Calculated properties

BaPb2Cl6 (P3) / G0W0@r2SCAN / theoretical smallest vertical QP gap minus fundamental QP gap (G₀W₀ without e–h interaction): 0.00 eV
hexagonal actinium(III) chloride (AcCl3) (P63/m) / G0W0@r2SCAN / theoretical smallest vertical QP gap minus fundamental QP gap (G₀W₀ without e–h interaction): 0.02 eV
hexagonal dirubidium selenide (Rb2Se) (P-62m) / G0W0@r2SCAN / theoretical smallest vertical QP gap minus fundamental QP gap (G₀W₀ without e–h interaction): 0.00 eV
tetragonal lithium tetrathiophosphate (Li3PS4) (I-42m) / G0W0@r2SCAN / theoretical smallest vertical QP gap minus fundamental QP gap (G₀W₀ without e–h interaction): 0.00 eV
diboron trioxide-II / G0W0@r2SCAN / theoretical smallest vertical QP gap minus fundamental QP gap (G₀W₀ without e–h interaction): 0.27 eV
monoclinic KNdSiS4 (P21) / G0W0@r2SCAN (remark: 4f levels left out) / theoretical smallest vertical QP gap minus fundamental QP gap (G₀W₀ without e–h interaction): 0.07 eV
monoclinic Y(BH4)Br2 (C2/c) / G0W0@r2SCAN / theoretical smallest vertical QP gap minus fundamental QP gap (G₀W₀ without e–h interaction): 0.15 eV
monoclinic stannous hydrogen phosphate (SnHPO4) (P21/c) / G0W0@r2SCAN / theoretical smallest vertical QP gap minus fundamental QP gap (G₀W₀ without e–h interaction): 0.00 eV
cubic Tl3NbTe4 (I-43m) / G0W0@r2SCAN / theoretical smallest vertical QP gap minus fundamental QP gap (G₀W₀ without e–h interaction): 0.02 eV
orthorhombic MgH(BH4) (I212121) / G0W0@r2SCAN / theoretical smallest vertical QP gap minus fundamental QP gap (G₀W₀ without e–h interaction): 0.59 eV
perovskite potassium metatantalate / G0W0@r2SCAN / theoretical smallest vertical QP gap minus fundamental QP gap (G₀W₀ without e–h interaction): 0.71 eV
orthorhombic Cs2Se2 (Pbam) / G0W0@r2SCAN / theoretical smallest vertical QP gap minus fundamental QP gap (G₀W₀ without e–h interaction): 0.07 eV
rhombohedral NaGeCl3 (R3c) / G0W0@r2SCAN / theoretical smallest vertical QP gap minus fundamental QP gap (G₀W₀ without e–h interaction): 0.04 eV
tetragonal RbNaO (P4/nmm) / G0W0@r2SCAN / theoretical smallest vertical QP gap minus fundamental QP gap (G₀W₀ without e–h interaction): 0.13 eV
RbBrO3 (R3m) / G0W0@r2SCAN / theoretical smallest vertical QP gap minus fundamental QP gap (G₀W₀ without e–h interaction): 0.00 eV
rock-salt lithium fluoride / G0W0@r2SCAN / theoretical smallest vertical QP gap minus fundamental QP gap (G₀W₀ without e–h interaction): 0.00 eV
Li4ZrTiO6 (P2/c) / G0W0@r2SCAN / theoretical smallest vertical QP gap minus fundamental QP gap (G₀W₀ without e–h interaction): 0.00 eV
monoclinic K2MgCdBr6 (P21/m) / G0W0@r2SCAN / theoretical smallest vertical QP gap minus fundamental QP gap (G₀W₀ without e–h interaction): 0.25 eV
monoclinic Si5As3H (C2/m) / G0W0@r2SCAN / theoretical smallest vertical QP gap minus fundamental QP gap (G₀W₀ without e–h interaction): 0.03 eV
cubic H2SiO2 (Im-3) / G0W0@r2SCAN / theoretical smallest vertical QP gap minus fundamental QP gap (G₀W₀ without e–h interaction): 0.00 eV
orthorhombic RbNa2BO3 (Pmmn) / G0W0@r2SCAN / theoretical smallest vertical QP gap minus fundamental QP gap (G₀W₀ without e–h interaction): 0.29 eV
trigonal magnesium aluminium hydride (MgAl2H8) (P-3m1) / G0W0@r2SCAN / theoretical smallest vertical QP gap minus fundamental QP gap (G₀W₀ without e–h interaction): 0.33 eV
Rb2SbBrCl4 (Cm) / G0W0@r2SCAN / theoretical smallest vertical QP gap minus fundamental QP gap (G₀W₀ without e–h interaction): 0.26 eV
SnTa2O6 (C2/c) / G0W0@r2SCAN / theoretical smallest vertical QP gap minus fundamental QP gap (G₀W₀ without e–h interaction): 0.03 eV
tetragonal Sc2O2(SO4) (I-42m) / G0W0@r2SCAN / theoretical smallest vertical QP gap minus fundamental QP gap (G₀W₀ without e–h interaction): 0.43 eV
triclinic Lu2B4O8(C2O4) (P-1) / G0W0@r2SCAN / theoretical smallest vertical QP gap minus fundamental QP gap (G₀W₀ without e–h interaction): 0.02 eV
elpasolite (dipotassium sodium aluminum hexafluoride) / G0W0@r2SCAN / theoretical smallest vertical QP gap minus fundamental QP gap (G₀W₀ without e–h interaction): 0.00 eV
rutile TiO2 (P42/mnm) / G0W0@r2SCAN / theoretical smallest vertical QP gap minus fundamental QP gap (G₀W₀ without e–h interaction): 0.00 eV
hexagonal LiBaP (P-6m2) / G0W0@r2SCAN / theoretical smallest vertical QP gap minus fundamental QP gap (G₀W₀ without e–h interaction): 0.00 eV
monoclinic Ba2AlH7 (C2/c) / G0W0@r2SCAN / theoretical smallest vertical QP gap minus fundamental QP gap (G₀W₀ without e–h interaction): 0.14 eV
rhombohedral scandium sulphate (Sc2(SO4)3) (R-3c) / G0W0@r2SCAN / theoretical smallest vertical QP gap minus fundamental QP gap (G₀W₀ without e–h interaction): 0.07 eV
triclinic Sc4(SO3)(SO4)5 (P1) / G0W0@r2SCAN / theoretical smallest vertical QP gap minus fundamental QP gap (G₀W₀ without e–h interaction): 0.02 eV